First-principles data

La6UO12 [R-3, no. 148], +1.5% equibiaxial strain in (0001), other strain components zero by r2SCAN (remark: doubtful: two programs disagree under PBEsol) -> hole effective mass (harmonic mean over directions) 3.460 mₑ
Fe2Pd2Ni5 [C2/m, no. 12], +1.5% (010) biaxial strain by r2SCAN -> magnetic moment 1.2 μB/atom
Zr8Ru3Pd [P4/mmm, no. 123], in the Ti8Ru3Pd lattice by PBEsol -> D(E) averaged from about 0.4 eV below to about 0.4 eV above E_F 0.634 states/eV per atom, Hill-averaged shear modulus G_H 103.4 GPa, Hill-averaged Young's modulus 279.4 GPa, C11 476.7 GPa, C12 253.7 GPa, C13 253.2 GPa
SnAu2H8 [P-1, no. 2], uniaxially strained by -0.8% along [100] by LDA (remark: doubtful: the average over energy may be far from the value at the Fermi level itself, and can even change the other way) -> D(E) averaged from about 0.4 eV below to about 0.4 eV above E_F 0.053 states/eV per atom